DFT results

WAl4 (P1) by WC => density of states N(E) averaged over approximately E$_F$ ± 0.4 eV 0.333 states/eV per atom
TiW2MoAl12 (Pmm2), neutral O interstitial, 32-atom cell, from the pure elements by SOGGA (remark: doubtful: it includes the strain energy of another functional's geometry) => energy of formation -1.47 eV